Computed values

the aqueous cleavage of the Si-N bond of Si(NH2)2(OH)-N(SiH3)2 (a cluster model of silicon nitride) by OH⁻ with N(CH3)4⁺, 3 further explicit waters, etchant at 1 mol/L, its parts already together, associative path by ωB97M-V/SMD//B3LYP-D4 (remark: this method missed its lab check; the change with temperature is unreliable; ωB97M-V's Si-N barriers are far below those from measured etch rates) → Gibbs energy barrier at 80 °C (largest rise from the reactants or any minimum reached first) 61.8 kJ/mol, log10 of the Eyring rate per bond in s⁻¹ (80 °C, 1 mol/L of preassociated etchant) 3.7
aqueous-phase H2O2 oxidation of the SiH(SiH3)2-SiH3 cluster model of Si at its Si-Si bond, microsolvated by 4 additional H2O, c(etchant) = 1 mol/L, oxidation in multiple steps by ωB97M-V/SMD//B3LYP-D4 (remark: this method missed its lab check; the change with temperature is unreliable) → Gibbs energy barrier at 80 °C (largest rise from the reactants or any minimum reached first) 145.9 kJ/mol, log10 of the Eyring rate per bond in s⁻¹ (80 °C, 1 mol/L of etchant) -8.7